Calculated properties

compound & symmetry & case & functional & result & experiment \\
\hline
monoclinic Mg2PbZnTe4 & Cm, No. 8 & - & PBEsol & D_calc 5.383 g/cc; avg. NN distance rNN 2.728 Å; a-axis length 16.00 Å; unit-cell edge length b 4.511 Å; cell parameter along the c axis 7.376 Å; interaxial angle β in the conventional cell 105.5 degrees & - \\
orthorhombic AgCuAuI2Br2 & Aem2, No. 39 & - & r2SCAN & D_calc 6.055 g/cc; avg. NN distance rNN 2.543 Å; a-axis length 8.548 Å; unit-cell edge length b 8.455 Å; cell parameter along the c axis 11.87 Å & - \\
triclinic PbBiAsSe5 & P-1, No. 2 & - & HSE06 & D_calc 6.114 g/cc; avg. NN distance rNN 2.499 Å; a-axis length 7.198 Å; unit-cell edge length b 8.625 Å; cell parameter along the c axis 8.874 Å; average Se-site bond length (first coordination sphere) 2.578 Å & - \\
monoclinic In4SnSb2Se & C2, No. 5 & - & r2SCAN & D_calc 5.452 g/cc; avg. NN distance rNN 2.793 Å & - \\
tetragonal Ta4CrFe3 & I4/mmm, No. 139 & I4/mmm configuration, 42% heteroatomic pairs & PBEsol & D_calc 14.06 g/cc; avg. NN distance rNN 2.620 Å; a-axis length 4.282 Å; cell parameter along the c axis 24.30 Å & - \\
tetragonal Co4PtCu4 & I4/mmm, No. 139 & - & PBEsol & D_calc 11.06 g/cc; avg. NN distance rNN 2.423 Å; a-axis length 7.614 Å; cell parameter along the c axis 3.546 Å; average of the 12 shortest interatomic distances from the Cu site 2.544 Å & - \\
orthorhombic ruthenium monophosphide & Immm, No. 71 & - & r2SCAN & D_calc 8.045 g/cc; avg. NN distance rNN 2.377 Å; a-axis length 3.216 Å; unit-cell edge length b 5.051 Å; cell parameter along the c axis 6.712 Å; average P-site bond length (first coordination sphere) 2.377 Å & RuP (Pnma): density 8.194 g/cm³ (x-ray) \\
orthorhombic Nb2TaVGe2 & Immm, No. 71 & - & r2SCAN & D_calc 9.601 g/cc; avg. NN distance rNN 2.632 Å; a-axis length 3.526 Å; unit-cell edge length b 3.883 Å; cell parameter along the c axis 14.22 Å; average of the 5 shortest interatomic distances from the Nb site 2.686 Å & - \\
orthorhombic C8O4Te2 & Pnnm, No. 58 & - & r2SCAN+D3(BJ) & D_calc 3.050 g/cc; avg. NN distance rNN 1.381 Å; unit-cell edge length b 8.759 Å; cell parameter along the c axis 12.16 Å; average of the 2 shortest interatomic distances from the Te site 2.071 Å & - \\
cubic germanium selenide & F-43m, No. 216 & - & r2SCAN+rVV10 & D_calc 4.111 g/cc; avg. NN distance rNN 2.709 Å; a-axis length 6.257 Å; shortest interatomic distance involving Ge 2.709 Å & GeSe (Pnma): density 5.6 g/cm³ \\
tetragonal CeRu2Si2 & I4/mmm, No. 139 & - & PBEsol & D_calc 7.989 g/cc; avg. NN distance rNN 2.530 Å; a-axis length 4.155 Å; cell parameter along the c axis 9.595 Å; average of the 16 shortest interatomic distances from the Ce site 3.185 Å & a = 4.192, c = 9.78 Å (ThCr2Si2 type) \\
orthorhombic Cd2SnGeAs4 & Ama2, No. 40 & - & r2SCAN & D_calc 5.454 g/cc; avg. NN distance rNN 2.523 Å; a-axis length 8.559 Å; unit-cell edge length b 8.534 Å; cell parameter along the c axis 11.94 Å & - \\
trigonal ZnSb4Te7 & P-3m1, No. 164 & - & r2SCAN+rVV10 & D_calc 6.406 g/cc; avg. NN distance rNN 2.982 Å; a-axis length 4.263 Å; cell parameter along the c axis 23.81 Å; average of the 6 shortest interatomic distances from the Zn site 2.892 Å & - \\
monoclinic gold(III) fluoride & C2/m, No. 12 & - & r2SCAN+D3(BJ) & D_calc 6.948 g/cc; avg. NN distance rNN 1.938 Å; a-axis length 7.452 Å; unit-cell edge length b 8.786 Å; cell parameter along the c axis 5.003 Å; interaxial angle β in the conventional cell 132.2 degrees & AuF3 (hexagonal, P6122): density 6.75 g/cm³ (298 K) \\
Lu3PdNi2 & P4/mmm & - & r2SCAN & D_calc 11.30 g/cc; avg. NN distance rNN 2.857 Å; a-axis length 3.313 Å; cell parameter along the c axis 10.03 Å; average Lu-site bond length (first coordination sphere) 3.032 Å & - \\
orthorhombic RuNiPt5Al & Pmm2, No. 25 & - & r2SCAN & D_calc 16.80 g/cc; avg. NN distance rNN 2.685 Å; a-axis length 4.491 Å; unit-cell edge length b 5.417 Å; cell parameter along the c axis 4.721 Å; average of the 12 shortest interatomic distances from the Pt site 2.730 Å & - \\
C2H8ClN & C2/m & - & HSE06+D3 & D_calc 1.202 g/cc; avg. NN distance rNN 1.159 Å; a-axis length 10.23 Å; unit-cell edge length b 9.119 Å; cell parameter along the c axis 5.277 Å; interaxial angle β in the conventional cell 113.8 degrees & - \\
triclinic Sr2BiSbO2S3 & P-1, No. 2 & P-1 configuration, 80% heteroatomic pairs & r2SCAN & D_calc 5.207 g/cc; avg. NN distance rNN 2.344 Å; a-axis length 6.817 Å; unit-cell edge length b 7.891 Å; cell parameter along the c axis 8.176 Å & - \\
orthorhombic Nb2Si2CGe3 & Cmm2, No. 35 & - & r2SCAN & D_calc 5.610 g/cc; avg. NN distance rNN 2.179 Å; a-axis length 5.301 Å; unit-cell edge length b 8.063 Å; cell parameter along the c axis 6.536 Å; average of the 4 shortest interatomic distances from the Nb site 2.582 Å & - \\
CuNCO & Cmcm & - & r2SCAN+rVV10 & D_calc 3.530 g/cc; avg. NN distance rNN 1.381 Å; a-axis length 4.003 Å; unit-cell edge length b 9.965 Å; cell parameter along the c axis 4.980 Å; average of the 2 shortest interatomic distances from the Cu site 1.930 Å & - \\
tetragonal Fe7Pb & I4/mmm, No. 139 & - & r2SCAN & D_calc 9.402 g/cc; avg. NN distance rNN 2.531 Å; a-axis length 4.172 Å; cell parameter along the c axis 12.14 Å & - \\
RhPb2 & Fm-3m & - & r2SCAN & D_calc 11.84 g/cc; avg. NN distance rNN 2.867 Å; a-axis length 6.621 Å; average of the 4 shortest interatomic distances from the Pb site 2.867 Å & - \\
Y2Ir6B & Fm-3m & -1% biaxial strain in the (001) plane & r2SCAN & D_calc 16.33 g/cc; avg. NN distance rNN 2.281 Å; shortest bond length from B to its first coordination sphere 2.105 Å; longest B–neighbour distance in the first coordination sphere 2.132 Å; strain perpendicular to the (001) plane 0.872 % & - \\
orthorhombic Mo3Au5 & Pmm2, No. 25 & - & r2SCAN & D_calc 15.62 g/cc; avg. NN distance rNN 2.710 Å; a-axis length 3.695 Å; unit-cell edge length b 6.077 Å; cell parameter along the c axis 6.026 Å; average of the 12 shortest interatomic distances from the Au site 2.917 Å & - \\
tetragonal V3Mn2Al & P4/mmm, No. 123 & - & r2SCAN & D_calc 6.449 g/cc; avg. NN distance rNN 2.488 Å; a-axis length 2.866 Å; cell parameter along the c axis 9.081 Å; average of the 14 shortest interatomic distances from the Mn site 2.652 Å & - \\
monoclinic CsRbPdSe2 & C2/m, No. 12 & C2/m configuration, 43% heteroatomic pairs & HSE06 & D_calc 5.117 g/cc; avg. NN distance rNN 2.925 Å; a-axis length 15.56 Å; unit-cell edge length b 7.798 Å; cell parameter along the c axis 11.17 Å; interaxial angle β in the conventional cell 112.4 degrees & - \\
rhombohedral Mg3HgZnSe5 & R3m, No. 160 & - & HSE06 & D_calc 4.638 g/cc; avg. NN distance rNN 2.553 Å; a-axis length 4.205 Å; cell parameter along the c axis 51.46 Å; average of the 4 shortest interatomic distances from the Se site 2.576 Å & - \\
trigonal Ti2NiF9 & P-3m1, No. 164 & - & PBEsol & D_calc 3.098 g/cc; avg. NN distance rNN 1.886 Å; a-axis length 5.464 Å; cell parameter along the c axis 6.745 Å; average of the 6 shortest interatomic distances from the Ni site 2.007 Å & - \\
TaRhCu4 & F-43m & - & r2SCAN & D_calc 11.81 g/cc; avg. NN distance rNN 2.506 Å; a-axis length 6.714 Å; average of the 16 shortest interatomic distances from the Ta site 2.815 Å & - \\
trigonal Pd2PTe3 & P-3m1, No. 164 & - & PBEsol & D_calc 7.856 g/cc; avg. NN distance rNN 2.582 Å; a-axis length 7.895 Å; cell parameter along the c axis 4.907 Å; average of the 3 shortest interatomic distances from the P site 2.483 Å & - \\
Sn3WTe2S2Se4 & Pm & - & r2SCAN+rVV10 & D_calc 6.198 g/cc; avg. NN distance rNN 2.626 Å; a-axis length 6.702 Å; unit-cell edge length b 3.645 Å; cell parameter along the c axis 13.04 Å; interaxial angle β in the conventional cell 98.79 degrees & - \\
TlMnF3 & Pm-3m & - & r2SCAN & D_calc 6.941 g/cc; avg. NN distance rNN 2.290 Å; a-axis length 4.230 Å; average of the 2 shortest interatomic distances from the F site 2.115 Å & density 6.79 g/cm³ (cubic perovskite), a = 4.248 Å (cubic perovskite, 298 K, X-ray and neutron diffraction) \\